Relaxed structures from a DFT study of a Ga vacancy near the interface of pseudomorphic Al0.5Ga0.5N on GaN(0001)

They can include metastable forms and reference structures, such as a clean host or a free molecule. Learned potentials proposed many of the starting structures, and made any amorphous part.

A periodic cell (Al40Ga119N160, charge +2, net moment 1 μB), relaxed in HSE06:
319
Lattice="12.7344 0 0 0 11.0283 0 0 0 25.6158" pbc="T T T"
N 3.188 1.85 0.685
N 9.562 1.848 0.684
N 0.014 1.855 0.735
N 6.376 1.853 0.746
N 1.6 4.606 0.684
N 4.788 4.608 0.742
N 7.967 4.604 0.698
N 11.162 4.608 0.731
N 0.011 7.362 0.686
N 3.189 7.366 0.726
N 6.375 7.367 0.679
N 9.568 7.367 0.725
N 1.601 10.127 0.73
N 4.78 10.121 0.682
N 7.971 10.121 0.724
N 11.152 10.121 0.683
Ga 1.607 0.936 1.35
Ga 4.769 0.925 1.324
Ga 7.981 0.93 1.329
Ga 11.153 0.928 1.327
Ga 3.182 3.683 1.323
Ga 6.381 3.693 1.344
Ga 9.569 3.683 1.317
Ga 1.596 6.439 1.334
Ga 11.162 6.449 1.34
Ga 4.787 6.459 1.328
Ga 7.967 6.454 1.312
Ga 0.006 9.199 1.327
Ga 3.193 9.206 1.338
Ga 6.371 9.204 1.321
Ga 9.569 9.207 1.336
Ga 0.022 3.693 1.351
N 1.615 0.945 3.32
N 4.771 0.932 3.305
N 7.984 0.933 3.3
N 11.161 0.937 3.298
N 0.034 3.697 3.323
N 3.193 3.69 3.299
N 9.586 3.689 3.294
N 1.605 6.436 3.307
N 4.789 6.469 3.29
N 7.979 6.464 3.283
N 11.164 6.45 3.306
N 0.015 9.206 3.297
N 3.193 9.211 3.299
N 6.378 9.213 3.289
N 9.57 9.213 3.301
N 6.386 3.699 3.359
Ga 6.378 1.813 3.868
Ga 0.017 1.856 3.932
Ga 9.576 1.851 3.921
Ga 4.751 4.647 3.878
Ga 8.022 4.639 3.862
Ga 11.179 4.616 3.926
Ga 0.022 7.371 3.929
Ga 3.188 7.377 3.924
Ga 6.382 7.379 3.915
Ga 9.578 7.378 3.914
Ga 1.604 10.129 3.926
Ga 4.782 10.115 3.924
Ga 7.974 10.118 3.917
Ga 11.164 10.128 3.923
Ga 3.194 1.869 3.953
Ga 1.622 4.61 3.961
N 6.377 1.845 5.895
N 0.018 1.863 5.901
N 3.209 1.895 5.948
N 9.567 1.86 5.894
N 8.011 4.628 5.885
N 11.185 4.613 5.901
N 4.796 4.651 5.888
N 0.024 7.369 5.894
N 3.191 7.375 5.872
N 6.398 7.381 5.866
N 9.577 7.375 5.884
N 1.605 10.142 5.89
N 4.787 10.126 5.889
N 7.973 10.138 5.887
N 11.161 10.134 5.888
N 1.669 4.597 5.959
Ga 6.391 3.711 6.058
Ga 1.603 0.943 6.529
Ga 4.773 0.919 6.512
Ga 7.984 0.937 6.506
Ga 11.165 0.938 6.52
Ga 0.049 3.694 6.536
Ga 9.599 3.69 6.5
Ga 1.619 6.457 6.53
Ga 7.977 6.481 6.489
Ga 11.168 6.458 6.516
Ga 0.018 9.211 6.516
Ga 3.185 9.203 6.517
Ga 6.382 9.209 6.516
Ga 9.57 9.217 6.501
Ga 3.284 3.723 6.611
Ga 4.795 6.502 6.572
N 4.778 6.594 8.434
N 4.751 0.901 8.475
N 1.592 0.953 8.492
N 7.949 0.98 8.48
N 11.143 0.951 8.484
N 0.08 3.696 8.504
N 9.579 3.691 8.471
N 1.596 6.446 8.487
N 7.975 6.475 8.453
N 11.151 6.45 8.483
N 3.146 9.227 8.473
N 6.396 9.235 8.475
N 9.563 9.231 8.469
N 12.731 9.211 8.477
N 3.401 3.732 8.765
Ga 0.004 1.857 9.137
Ga 9.563 1.854 9.136
Ga 11.226 4.621 9.122
Ga 0.016 7.376 9.118
Ga 3.208 7.357 9.081
Ga 6.331 7.358 9.084
Ga 9.588 7.414 9.112
Ga 4.755 10.046 9.105
Ga 1.578 10.124 9.123
Ga 7.974 10.104 9.121
Ga 11.157 10.137 9.118
Ga 6.317 1.558 9.231
Ga 3.18 1.785 9.181
Ga 1.65 4.657 9.191
Ga 8.267 4.805 9.213
N 4.65 4.005 9.416
N 4.636 4.404 10.795
N 7.921 4.582 11.043
N 6.35 7.327 11.044
N 3.147 1.778 11.107
N 6.344 1.792 11.091
N 9.532 1.832 11.076
N 12.709 1.831 11.089
N 1.544 4.593 11.115
N 11.105 4.588 11.071
N 3.141 7.338 11.052
N 9.526 7.342 11.064
N 12.711 7.346 11.07
N 1.563 10.089 11.079
N 4.76 10.088 11.06
N 7.941 10.098 11.073
N 11.126 10.106 11.07
Ga 6.313 3.646 11.636
Ga 4.731 6.411 11.573
Ga 1.546 0.88 11.737
Ga 7.969 0.892 11.739
Ga 11.126 0.905 11.733
Ga 3.078 3.606 11.732
Ga 9.538 3.651 11.741
Ga 12.693 3.665 11.733
Ga 1.56 6.436 11.735
Ga 11.126 6.431 11.714
Ga 7.927 6.45 11.729
Ga 3.16 9.17 11.705
Ga 6.343 9.168 11.713
Ga 9.541 9.185 11.715
Ga 12.709 9.176 11.727
Ga 4.726 0.869 11.761
N 6.36 3.686 13.58
N 4.783 6.398 13.554
N 1.596 0.918 13.675
N 4.725 0.881 13.695
N 7.969 0.923 13.666
N 11.089 0.89 13.687
N 3.13 3.638 13.669
N 9.492 3.647 13.679
N 0.001 3.68 13.671
N 1.538 6.405 13.686
N 7.911 6.399 13.667
N 11.151 6.44 13.657
N 3.198 9.189 13.652
N 6.316 9.151 13.669
N 9.561 9.196 13.657
N 12.682 9.161 13.685
Al 6.332 7.323 14.235
Al 3.156 1.816 14.281
Ga 6.347 1.832 14.277
Al 9.531 1.823 14.283
Ga 12.713 1.825 14.301
Al 1.563 4.585 14.273
Ga 4.751 4.58 14.268
Al 7.925 4.58 14.253
Ga 11.121 4.591 14.297
Ga 3.176 7.327 14.258
Ga 9.535 7.343 14.289
Al 12.711 7.343 14.278
Ga 1.576 10.088 14.294
Al 4.756 10.083 14.276
Ga 7.939 10.089 14.291
Al 11.122 10.097 14.278
N 7.9 4.562 16.141
N 6.309 7.315 16.13
N 0.011 1.844 16.246
N 3.135 1.809 16.164
N 9.501 1.811 16.165
N 6.379 1.852 16.223
N 1.544 4.565 16.159
N 4.788 4.6 16.214
N 11.15 4.603 16.241
N 12.684 7.323 16.165
N 3.205 7.352 16.213
N 9.558 7.358 16.235
N 1.607 10.112 16.24
N 4.729 10.078 16.161
N 7.968 10.114 16.236
N 11.093 10.081 16.165
Al 1.582 0.91 16.812
Ga 4.752 0.903 16.811
Al 7.947 0.914 16.806
Ga 11.116 0.904 16.82
Ga 3.158 3.661 16.812
Al 6.354 3.671 16.806
Ga 9.519 3.663 16.813
Al 12.723 3.671 16.812
Ga 1.57 6.419 16.806
Al 4.765 6.423 16.801
Ga 7.926 6.416 16.801
Al 11.13 6.428 16.812
Al 3.176 9.178 16.803
Ga 6.34 9.166 16.806
Al 9.54 9.184 16.81
Ga 12.709 9.175 16.817
N 1.617 0.933 18.7
N 7.98 0.934 18.695
N 0.024 3.692 18.7
N 6.389 3.691 18.694
N 4.8 6.445 18.691
N 11.165 6.449 18.7
N 3.209 9.201 18.693
N 9.573 9.205 18.699
N 4.736 0.895 18.763
N 11.099 0.897 18.771
N 3.144 3.654 18.764
N 9.505 3.655 18.765
N 1.552 6.411 18.761
N 7.914 6.408 18.756
N 6.325 9.162 18.76
N 12.692 9.168 18.768
Ga -0.001 1.839 19.341
Al 3.17 1.83 19.338
Ga 6.365 1.839 19.341
Al 9.533 1.831 19.34
Al 1.577 4.589 19.337
Ga 4.774 4.596 19.342
Al 7.941 4.588 19.339
Ga 11.14 4.596 19.341
Al 6.351 7.342 19.337
Al 12.72 7.345 19.337
Ga 3.184 7.351 19.339
Ga 9.547 7.352 19.338
Ga 1.592 10.108 19.34
Al 4.761 10.1 19.334
Ga 7.956 10.109 19.338
Al 11.127 10.102 19.341
N 3.147 1.819 21.23
N 9.511 1.82 21.232
N 1.555 4.576 21.229
N 7.92 4.576 21.231
N 6.329 7.332 21.229
N 12.697 7.332 21.228
N 4.737 10.091 21.227
N 11.105 10.09 21.231
N 0.027 1.857 21.3
N 6.394 1.858 21.3
N 4.803 4.613 21.3
N 11.169 4.613 21.3
N 3.212 7.37 21.298
N 9.576 7.37 21.298
N 1.619 10.127 21.299
N 7.985 10.129 21.298
Al 1.595 0.923 21.867
Ga 4.763 0.915 21.866
Al 7.961 0.924 21.869
Ga 11.131 0.915 21.866
Al 0.003 3.681 21.867
Ga 3.171 3.672 21.867
Al 6.37 3.681 21.871
Ga 9.538 3.673 21.868
Ga 1.579 6.429 21.865
Al 4.777 6.437 21.869
Ga 7.946 6.428 21.867
Al 11.146 6.438 21.866
Al 3.186 9.195 21.866
Ga 6.354 9.186 21.863
Al 9.553 9.195 21.865
Ga 12.722 9.185 21.865
N 1.63 0.947 23.764
N 4.745 0.907 23.829
N 7.996 0.948 23.768
N 11.114 0.907 23.828
N 0.04 3.703 23.764
N 3.154 3.664 23.83
N 6.406 3.703 23.771
N 9.521 3.665 23.831
N 1.561 6.42 23.825
N 7.929 6.419 23.83
N 4.812 6.459 23.767
N 11.183 6.46 23.764
N 3.221 9.218 23.764
N 6.336 9.178 23.824
N 9.59 9.218 23.762
N 12.705 9.177 23.827
Ga 0.011 1.849 24.389
Al 3.182 1.843 24.395
Ga 6.375 1.848 24.391
Al 9.554 1.843 24.394
Al 1.592 4.601 24.395
Ga 4.784 4.605 24.39
Al 7.96 4.6 24.399
Ga 11.156 4.606 24.386
Al 0.002 7.358 24.396
Ga 3.189 7.363 24.384
Al 6.367 7.359 24.391
Ga 9.563 7.363 24.382
Ga 1.6 10.121 24.387
Al 4.774 10.114 24.393
Ga 7.968 10.118 24.381
Al 11.145 10.115 24.394

A periodic cell (Al40Ga119N160, charge +1), relaxed in HSE06:
319
Lattice="12.7344 0 0 0 11.0283 0 0 0 25.6158" pbc="T T T"
N 0.001 1.839 0.725
N 3.18 1.836 0.682
N 6.37 1.838 0.726
N 9.55 1.836 0.68
N 1.589 4.593 0.681
N 4.777 4.596 0.728
N 7.957 4.593 0.681
N 11.144 4.597 0.725
N 3.185 7.353 0.726
N 6.365 7.351 0.681
N 9.554 7.354 0.724
N 12.731 7.352 0.68
N 1.593 10.11 0.725
N 4.773 10.107 0.679
N 7.962 10.11 0.725
N 11.14 10.108 0.681
Ga 1.594 0.92 1.339
Ga 4.77 0.914 1.323
Ga 7.966 0.921 1.339
Ga 11.137 0.916 1.329
Ga 0.003 3.678 1.339
Ga 3.177 3.672 1.325
Ga 6.373 3.678 1.339
Ga 9.548 3.672 1.326
Ga 1.584 6.431 1.323
Ga 4.78 6.437 1.339
Ga 7.956 6.431 1.323
Ga 11.147 6.436 1.341
Ga 3.188 9.194 1.339
Ga 6.363 9.189 1.325
Ga 9.556 9.193 1.342
Ga 12.728 9.187 1.328
N 1.59 0.918 3.299
N 4.773 0.913 3.288
N 7.964 0.918 3.299
N 11.141 0.918 3.294
N -0.001 3.676 3.299
N 3.18 3.674 3.295
N 6.37 3.676 3.303
N 9.551 3.673 3.29
N 1.586 6.433 3.287
N 4.777 6.435 3.303
N 7.96 6.434 3.287
N 11.144 6.434 3.301
N 3.184 9.193 3.299
N 6.366 9.191 3.29
N 9.553 9.191 3.301
N 12.731 9.189 3.293
Ga 3.184 1.83 3.914
Ga 6.367 1.829 3.91
Ga 9.553 1.838 3.925
Ga 12.732 1.837 3.922
Ga 1.586 4.598 3.914
Ga 4.774 4.594 3.904
Ga 7.967 4.599 3.913
Ga 11.142 4.595 3.921
Ga 3.176 7.355 3.91
Ga 6.375 7.356 3.913
Ga 9.552 7.353 3.921
Ga 12.733 7.354 3.925
Ga 1.589 10.108 3.921
Ga 4.776 10.107 3.924
Ga 7.96 10.108 3.921
Ga 11.143 10.111 3.926
N 0.001 1.839 5.888
N 3.186 1.829 5.877
N 6.365 1.828 5.875
N 9.55 1.84 5.89
N 1.588 4.6 5.877
N 4.776 4.594 5.895
N 7.965 4.601 5.876
N 11.143 4.596 5.886
N 0 7.353 5.889
N 3.176 7.353 5.875
N 6.375 7.353 5.876
N 9.552 7.353 5.887
N 1.59 10.108 5.887
N 4.776 10.104 5.89
N 7.96 10.108 5.886
N 11.143 10.112 5.889
Ga 1.59 0.917 6.513
Ga 4.775 0.914 6.51
Ga 7.96 0.917 6.512
Ga 11.143 0.92 6.517
Ga 3.181 3.673 6.463
Ga 6.372 3.672 6.46
Ga 9.553 3.677 6.512
Ga 12.733 3.676 6.513
Ga 1.588 6.434 6.51
Ga 4.776 6.437 6.462
Ga 7.963 6.435 6.509
Ga 11.142 6.433 6.515
Ga 3.18 9.189 6.512
Ga 6.371 9.19 6.512
Ga 9.553 9.191 6.515
Ga 12.732 9.191 6.516
N 2.977 3.554 8.4
N 6.572 3.555 8.399
N 4.776 6.673 8.402
N 1.584 0.911 8.48
N 4.774 0.907 8.479
N 7.964 0.914 8.479
N 11.142 0.921 8.479
N 9.558 3.676 8.477
N 12.727 3.675 8.48
N 1.582 6.437 8.479
N 7.968 6.438 8.478
N 11.142 6.432 8.48
N 3.176 9.195 8.481
N 6.375 9.198 8.478
N 9.554 9.191 8.48
N 12.729 9.19 8.478
Ga 3.188 1.781 9.138
Ga 6.359 1.781 9.14
Ga 9.554 1.839 9.114
Ga 12.729 1.838 9.117
Ga 1.549 4.628 9.139
Ga 8.003 4.628 9.137
Ga 11.141 4.599 9.118
Ga 3.13 7.37 9.142
Ga 6.42 7.374 9.138
Ga 9.562 7.359 9.118
Ga 12.722 7.36 9.116
Ga 1.577 10.105 9.118
Ga 4.776 10.094 9.116
Ga 7.971 10.107 9.118
Ga 11.143 10.114 9.114
N 3.184 1.828 11.079
N 6.363 1.825 11.083
N 9.552 1.841 11.071
N 12.73 1.838 11.077
N 1.585 4.601 11.079
N 7.967 4.601 11.077
N 11.138 4.596 11.077
N 0.001 7.352 11.073
N 3.171 7.355 11.084
N 6.376 7.358 11.078
N 9.547 7.35 11.078
N 1.584 10.106 11.077
N 4.776 10.108 11.073
N 7.959 10.106 11.077
N 11.143 10.111 11.071
N 4.769 4.594 11.342
Ga 1.58 0.911 11.715
Ga 4.771 0.911 11.736
Ga 7.971 0.912 11.714
Ga 11.139 0.916 11.72
Ga 3.126 3.643 11.74
Ga 6.418 3.647 11.722
Ga 9.558 3.671 11.726
Ga 12.723 3.674 11.716
Ga 1.58 6.435 11.737
Ga 7.963 6.436 11.736
Ga 11.143 6.435 11.713
Ga 4.775 6.494 11.725
Ga 3.178 9.202 11.716
Ga 6.369 9.2 11.727
Ga 9.555 9.19 11.712
Ga 12.726 9.188 11.723
N 1.619 0.935 13.663
N 4.743 0.9 13.692
N 7.989 0.936 13.662
N 11.111 0.902 13.684
N 0.027 3.694 13.663
N 3.143 3.653 13.698
N 6.403 3.689 13.67
N 9.52 3.659 13.686
N 1.559 6.415 13.693
N 7.928 6.416 13.692
N 4.804 6.459 13.672
N 11.171 6.45 13.663
N 3.212 9.209 13.664
N 6.337 9.174 13.687
N 9.58 9.208 13.662
N 12.702 9.172 13.686
Ga -0.001 1.839 14.289
Al 3.178 1.829 14.282
Ga 6.37 1.832 14.295
Al 9.549 1.837 14.274
Al 1.581 4.595 14.282
Ga 4.776 4.596 14.287
Al 7.962 4.596 14.28
Ga 11.143 4.598 14.29
Ga 3.179 7.358 14.296
Al 6.37 7.356 14.281
Ga 9.555 7.356 14.291
Al 12.728 7.353 14.277
Ga 1.589 10.11 14.29
Al 4.772 10.106 14.278
Ga 7.963 10.11 14.29
Al 11.14 10.109 14.273
N 3.15 1.817 16.17
N 9.517 1.819 16.165
N 0.027 1.854 16.241
N 6.394 1.853 16.243
N 1.557 4.576 16.17
N 4.802 4.611 16.238
N 7.926 4.576 16.169
N 11.17 4.612 16.242
N 6.334 7.334 16.169
N 12.7 7.333 16.167
N 3.21 7.369 16.244
N 9.579 7.369 16.242
N 1.619 10.125 16.242
N 4.742 10.089 16.168
N 7.987 10.126 16.241
N 11.109 10.09 16.165
Al 1.594 0.921 16.812
Ga 4.764 0.912 16.818
Al 7.964 0.922 16.811
Ga 11.132 0.913 16.814
Al 0.003 3.678 16.812
Ga 3.172 3.67 16.816
Al 6.371 3.679 16.811
Ga 9.541 3.669 16.816
Ga 1.579 6.428 16.818
Al 4.779 6.436 16.811
Ga 7.949 6.428 16.817
Al 11.146 6.436 16.811
Al 3.187 9.194 16.813
Ga 6.357 9.185 16.817
Al 9.556 9.194 16.81
Ga 12.723 9.185 16.815
N 1.624 0.938 18.702
N 7.992 0.939 18.701
N 0.033 3.695 18.702
N 6.399 3.696 18.7
N 4.808 6.452 18.701
N 11.175 6.452 18.701
N 3.216 9.21 18.702
N 9.584 9.21 18.701
N 4.743 0.9 18.771
N 11.11 0.9 18.769
N 3.151 3.658 18.769
N 9.518 3.657 18.77
N 1.559 6.415 18.771
N 7.926 6.415 18.77
N 6.335 9.172 18.771
N 12.701 9.172 18.77
Ga 0.007 1.842 19.342
Al 3.176 1.834 19.341
Ga 6.375 1.843 19.342
Al 9.544 1.834 19.341
Al 1.585 4.591 19.341
Ga 4.783 4.6 19.342
Al 7.952 4.591 19.34
Ga 11.15 4.6 19.342
Al 6.36 7.348 19.341
Al 12.727 7.349 19.341
Ga 3.191 7.356 19.342
Ga 9.558 7.357 19.342
Ga 1.599 10.114 19.342
Al 4.769 10.105 19.342
Ga 7.967 10.114 19.342
Al 11.136 10.106 19.34
N 3.148 1.818 21.231
N 9.515 1.818 21.231
N 1.556 4.574 21.231
N 7.923 4.574 21.231
N 6.331 7.331 21.231
N 12.699 7.332 21.231
N 4.74 10.089 21.231
N 11.107 10.089 21.23
N 0.029 1.855 21.3
N 6.397 1.856 21.3
N 4.805 4.612 21.3
N 11.172 4.612 21.3
N 3.213 7.369 21.3
N 9.58 7.37 21.3
N 1.621 10.127 21.3
N 7.989 10.127 21.3
Al 1.596 0.922 21.869
Ga 4.764 0.913 21.867
Al 7.964 0.922 21.869
Ga 11.132 0.913 21.867
Al 0.004 3.679 21.869
Ga 3.173 3.67 21.867
Al 6.372 3.679 21.869
Ga 9.54 3.67 21.867
Ga 1.581 6.427 21.867
Al 4.78 6.436 21.869
Ga 7.948 6.427 21.867
Al 11.147 6.436 21.868
Al 3.188 9.193 21.869
Ga 6.357 9.184 21.867
Al 9.556 9.193 21.868
Ga 12.723 9.184 21.867
N 1.626 0.939 23.763
N 4.741 0.899 23.825
N 7.994 0.939 23.763
N 11.108 0.899 23.825
N 0.035 3.696 23.763
N 3.15 3.656 23.826
N 6.402 3.696 23.764
N 9.517 3.656 23.825
N 1.557 6.413 23.826
N 7.925 6.413 23.826
N 4.81 6.453 23.764
N 11.177 6.453 23.762
N 3.218 9.21 23.763
N 6.333 9.17 23.825
N 9.586 9.211 23.762
N 12.7 9.171 23.825
Ga 0.004 1.841 24.387
Al 3.179 1.836 24.396
Ga 6.373 1.841 24.387
Al 9.547 1.836 24.396
Al 1.587 4.593 24.396
Ga 4.78 4.598 24.388
Al 7.956 4.593 24.396
Ga 11.148 4.598 24.387
Ga 3.188 7.355 24.387
Al 6.364 7.35 24.396
Ga 9.557 7.356 24.387
Al 12.73 7.35 24.396
Ga 1.596 10.112 24.387
Al 4.771 10.107 24.395
Ga 7.965 10.112 24.387
Al 11.139 10.107 24.397

A periodic cell (Al40Ga119N160, charge +1, net moment 4 μB), relaxed in HSE06:
319
Lattice="12.7344 0 0 0 11.0283 0 0 0 25.6158" pbc="T T T"
N 0 1.839 0.726
N 3.18 1.837 0.683
N 6.369 1.839 0.727
N 9.549 1.837 0.681
N 1.589 4.594 0.683
N 4.777 4.596 0.729
N 7.957 4.594 0.683
N 11.144 4.597 0.726
N 3.185 7.354 0.727
N 6.364 7.352 0.683
N 9.553 7.354 0.725
N 12.73 7.352 0.681
N 1.592 10.11 0.726
N 4.773 10.107 0.68
N 7.961 10.11 0.726
N 11.14 10.109 0.683
Ga 1.593 0.921 1.34
Ga 4.77 0.914 1.324
Ga 7.966 0.921 1.34
Ga 11.137 0.916 1.33
Ga 0.002 3.678 1.34
Ga 3.177 3.673 1.326
Ga 6.373 3.678 1.34
Ga 9.547 3.672 1.327
Ga 1.584 6.432 1.324
Ga 4.779 6.437 1.34
Ga 7.956 6.432 1.324
Ga 11.147 6.436 1.342
Ga 3.187 9.195 1.34
Ga 6.362 9.189 1.326
Ga 9.556 9.193 1.343
Ga 12.728 9.188 1.329
N 1.589 0.919 3.3
N 4.772 0.914 3.288
N 7.963 0.919 3.3
N 11.14 0.918 3.295
N 3.18 3.674 3.297
N 6.369 3.676 3.305
N 9.551 3.674 3.291
N 12.733 3.676 3.299
N 1.585 6.434 3.288
N 4.776 6.436 3.305
N 7.96 6.434 3.288
N 11.143 6.434 3.302
N 3.184 9.194 3.299
N 6.365 9.192 3.291
N 9.553 9.192 3.302
N 12.73 9.19 3.294
Ga 3.183 1.83 3.915
Ga 6.366 1.829 3.911
Ga 9.552 1.839 3.926
Ga 12.732 1.838 3.923
Ga 1.585 4.599 3.914
Ga 4.774 4.594 3.905
Ga 7.967 4.599 3.914
Ga 11.141 4.595 3.922
Ga 3.175 7.356 3.911
Ga 6.375 7.357 3.914
Ga 9.551 7.353 3.922
Ga 12.732 7.354 3.926
Ga 1.588 10.109 3.922
Ga 4.776 10.107 3.925
Ga 7.96 10.109 3.922
Ga 11.143 10.111 3.928
N 0 1.84 5.889
N 3.185 1.829 5.877
N 6.364 1.828 5.875
N 9.549 1.84 5.891
N 1.586 4.601 5.877
N 4.775 4.595 5.899
N 7.965 4.601 5.876
N 11.142 4.597 5.887
N 3.174 7.354 5.875
N 6.375 7.354 5.876
N 9.551 7.353 5.888
N 12.733 7.354 5.89
N 1.589 10.109 5.887
N 4.775 10.105 5.891
N 7.959 10.109 5.887
N 11.142 10.112 5.89
Ga 1.589 0.917 6.514
Ga 4.775 0.915 6.511
Ga 7.959 0.917 6.513
Ga 11.142 0.921 6.518
Ga 3.178 3.672 6.462
Ga 6.372 3.672 6.461
Ga 9.552 3.678 6.513
Ga 12.731 3.677 6.513
Ga 1.588 6.435 6.511
Ga 4.774 6.44 6.461
Ga 7.962 6.435 6.51
Ga 11.141 6.434 6.516
Ga 3.178 9.19 6.513
Ga 6.37 9.191 6.513
Ga 9.552 9.191 6.516
Ga 12.731 9.192 6.516
N 6.581 3.55 8.399
N 2.969 3.551 8.397
N 4.774 6.683 8.399
N 1.583 0.912 8.481
N 4.774 0.908 8.48
N 7.965 0.912 8.48
N 11.142 0.921 8.48
N 9.559 3.676 8.478
N 12.724 3.676 8.48
N 1.582 6.437 8.479
N 7.967 6.438 8.479
N 11.141 6.433 8.481
N 3.174 9.198 8.481
N 6.374 9.198 8.479
N 9.554 9.191 8.481
N 12.729 9.191 8.479
Ga 3.187 1.781 9.139
Ga 6.361 1.779 9.141
Ga 9.555 1.839 9.115
Ga 12.728 1.838 9.118
Ga 1.547 4.628 9.139
Ga 8.005 4.628 9.139
Ga 11.141 4.6 9.12
Ga 3.128 7.373 9.142
Ga 6.42 7.375 9.139
Ga 9.561 7.359 9.119
Ga 12.721 7.361 9.117
Ga 1.575 10.107 9.12
Ga 4.775 10.095 9.117
Ga 7.971 10.106 9.119
Ga 11.143 10.114 9.115
N 3.184 1.829 11.08
N 6.363 1.826 11.084
N 9.552 1.841 11.072
N 12.73 1.838 11.078
N 1.585 4.601 11.08
N 7.967 4.601 11.079
N 11.138 4.596 11.078
N 0.001 7.353 11.074
N 3.171 7.355 11.085
N 6.376 7.357 11.079
N 9.547 7.35 11.079
N 1.584 10.106 11.078
N 4.776 10.109 11.074
N 7.959 10.106 11.078
N 11.143 10.111 11.072
N 4.771 4.593 11.352
Ga 1.58 0.912 11.716
Ga 4.771 0.911 11.738
Ga 7.971 0.912 11.716
Ga 11.139 0.916 11.722
Ga 3.127 3.643 11.742
Ga 6.419 3.646 11.726
Ga 9.558 3.671 11.727
Ga 12.723 3.674 11.717
Ga 1.58 6.435 11.738
Ga 7.962 6.436 11.738
Ga 11.143 6.435 11.714
Ga 4.775 6.494 11.727
Ga 3.178 9.202 11.717
Ga 6.369 9.2 11.728
Ga 9.555 9.19 11.713
Ga 12.726 9.188 11.724
N 1.619 0.935 13.664
N 4.743 0.9 13.693
N 7.989 0.935 13.664
N 11.111 0.902 13.685
N 0.027 3.694 13.664
N 3.142 3.653 13.7
N 6.404 3.688 13.674
N 9.52 3.659 13.687
N 1.559 6.416 13.693
N 7.928 6.416 13.693
N 4.804 6.46 13.674
N 11.171 6.451 13.664
N 3.211 9.209 13.665
N 6.337 9.174 13.688
N 9.58 9.208 13.663
N 12.702 9.172 13.687
Ga -0.001 1.839 14.29
Al 3.178 1.829 14.284
Ga 6.37 1.832 14.297
Al 9.55 1.837 14.276
Al 1.581 4.595 14.284
Ga 4.776 4.596 14.288
Al 7.963 4.596 14.282
Ga 11.143 4.598 14.292
Ga 3.179 7.358 14.297
Al 6.37 7.356 14.283
Ga 9.555 7.356 14.292
Al 12.729 7.353 14.278
Ga 1.589 10.11 14.291
Al 4.772 10.106 14.28
Ga 7.963 10.11 14.291
Al 11.14 10.109 14.274
N 3.15 1.817 16.172
N 9.517 1.819 16.167
N 0.027 1.855 16.242
N 6.394 1.853 16.245
N 1.557 4.577 16.172
N 4.803 4.611 16.239
N 7.926 4.576 16.17
N 11.17 4.612 16.243
N 6.334 7.334 16.171
N 12.7 7.333 16.168
N 3.21 7.369 16.246
N 9.579 7.369 16.243
N 1.619 10.126 16.243
N 4.742 10.089 16.169
N 7.987 10.126 16.242
N 11.109 10.091 16.166
Al 1.594 0.921 16.813
Ga 4.764 0.912 16.82
Al 7.964 0.922 16.813
Ga 11.132 0.913 16.816
Al 0.003 3.678 16.814
Ga 3.172 3.67 16.817
Al 6.371 3.679 16.812
Ga 9.541 3.67 16.818
Ga 1.579 6.428 16.819
Al 4.779 6.436 16.812
Ga 7.949 6.428 16.819
Al 11.146 6.436 16.813
Al 3.187 9.194 16.814
Ga 6.357 9.186 16.819
Al 9.556 9.194 16.812
Ga 12.723 9.185 16.817
N 1.624 0.939 18.703
N 7.992 0.939 18.703
N 0.032 3.696 18.703
N 6.399 3.696 18.702
N 4.808 6.452 18.702
N 11.175 6.453 18.703
N 3.216 9.21 18.703
N 9.584 9.21 18.702
N 4.743 0.9 18.772
N 11.11 0.901 18.77
N 3.151 3.658 18.771
N 9.518 3.658 18.771
N 1.559 6.415 18.772
N 7.926 6.415 18.772
N 6.334 9.172 18.772
N 12.701 9.172 18.771
Ga 0.007 1.843 19.343
Al 3.176 1.835 19.342
Ga 6.375 1.843 19.343
Al 9.544 1.834 19.342
Al 1.585 4.591 19.342
Ga 4.782 4.6 19.343
Al 7.952 4.591 19.342
Ga 11.15 4.6 19.343
Al 6.36 7.348 19.342
Al 12.727 7.349 19.342
Ga 3.191 7.357 19.343
Ga 9.558 7.357 19.343
Ga 1.599 10.114 19.344
Al 4.768 10.106 19.343
Ga 7.967 10.114 19.343
Al 11.136 10.106 19.341
N 3.148 1.818 21.232
N 9.515 1.818 21.232
N 1.556 4.575 21.232
N 7.923 4.575 21.232
N 6.331 7.332 21.232
N 12.699 7.332 21.232
N 4.74 10.089 21.233
N 11.107 10.089 21.231
N 0.029 1.856 21.301
N 6.397 1.856 21.301
N 4.805 4.613 21.301
N 11.172 4.613 21.301
N 3.213 7.37 21.301
N 9.58 7.37 21.301
N 1.621 10.127 21.301
N 7.988 10.127 21.301
Al 1.596 0.922 21.87
Ga 4.764 0.913 21.868
Al 7.963 0.922 21.87
Ga 11.131 0.913 21.868
Al 0.004 3.679 21.87
Ga 3.172 3.67 21.869
Al 6.371 3.679 21.87
Ga 9.54 3.67 21.868
Ga 1.581 6.427 21.869
Al 4.78 6.436 21.87
Ga 7.948 6.427 21.868
Al 11.147 6.436 21.869
Al 3.188 9.193 21.87
Ga 6.356 9.184 21.868
Al 9.555 9.194 21.869
Ga 12.723 9.185 21.868
N 1.626 0.94 23.764
N 4.741 0.9 23.827
N 7.993 0.94 23.764
N 11.108 0.899 23.826
N 0.034 3.696 23.764
N 3.149 3.657 23.827
N 6.401 3.697 23.765
N 9.516 3.657 23.826
N 1.557 6.414 23.827
N 7.925 6.414 23.827
N 4.81 6.453 23.765
N 11.177 6.454 23.763
N 3.217 9.21 23.764
N 6.333 9.171 23.826
N 9.585 9.211 23.764
N 12.699 9.171 23.826
Ga 0.004 1.841 24.388
Al 3.179 1.836 24.397
Ga 6.372 1.841 24.388
Al 9.547 1.836 24.397
Al 1.587 4.593 24.397
Ga 4.78 4.598 24.389
Al 7.955 4.593 24.397
Ga 11.147 4.599 24.388
Ga 3.188 7.356 24.388
Al 6.363 7.351 24.397
Ga 9.556 7.356 24.388
Al 12.729 7.351 24.397
Ga 1.596 10.112 24.388
Al 4.771 10.107 24.396
Ga 7.964 10.112 24.388
Al 11.138 10.108 24.398
